Computed values

Task: estimate the PET-MAD-S 1.6+D3(BJ) (machine-learned potential) result for Sc2InGaAl2N6 (C2).
Answer: volume per atom 10.1 Å3/atom

Q: What does PBE give for Si3C (P3m1)?
A: The calculated bandgap is 0.00 eV.

Task: estimate the LDA result for cesium tetrafluoroaluminate (I-4m2).
Answer: single-crystal elastic constant C33 41.91 GPa, single-crystal elastic constant C44 21.85 GPa, Poisson's ratio (Voigt–Reuss–Hill average) 0.332, aggregate compressional wave velocity VP 3.567 km/s, polycrystalline transverse sound velocity 1.790 km/s and ΘD (elastic) 233.2 K

Q: What does PBEsol give for AuCu2Sn (Pmmn) (under +3.38% shear between [001] and [010])?
A: The density of electronic states g(E) within roughly 0.2 eV on either side of the Fermi level is 0.259 states/eV per atom, the E_strain is 1.156 meV/atom and the tangential stress is 0.761 GPa.

Task: estimate the RPBE result for InAu2Sn (F-43m) (remark: doubtful: it includes the strain energy of another functional's geometry).
Answer: formation energy per atom 0.07 eV/atom

Task: estimate the LAK result for Sr2Cd4TlIn (R-3m).
Answer: density of electronic states g(E) within roughly 0.2 eV on either side of the Fermi level 0.328 states/eV per atom

When WS2 (P63/mmc) is measured, the band gap is 1.35 eV (2H, bulk).
Q: What does r²SCAN+rVV10 give for 2H-tungsten disulphide (P63/mmc)?
A: The calculated bandgap is 1.09 eV.

Q: What does rev-vdW-DF2 give for WSnSe4 (P-6m2) (on the lattice of WSnS4) (remark: without LO-TO splitting)?
A: The highest-frequency Γ mode without LO–TO splitting is 289 cm⁻¹.

Task: estimate the PBEsol result for Ir2GaBi (P-6m2).
Answer: formation energy per atom 0.02 eV/atom

Task: estimate the mBJ result for Ga2AlP3 (Imm2).
Answer: calculated bandgap 2.48 eV

Q: What does PBEsol give for titanium orthosilicate (C2) (+1.5% equibiaxial strain in (001))?
A: The cell length a is 5.682 Å, the b-axis length is 9.842 Å, the length of lattice vector c is 8.942 Å, the theoretical density is 1.859 g cm⁻³, the average nearest-neighbour interatomic distance is 1.671 Å and the shortest Ti–neighbor distance in the first coordination shell is 1.799 Å.

Q: What does optB88-vdW give for ZnSn (I-4m2)?
A: The density of electronic states g(E) within roughly 0.2 eV on either side of the Fermi level is 0.537 states/eV per atom and the average electron speed at the Fermi level is 11.57 10⁵ m/s.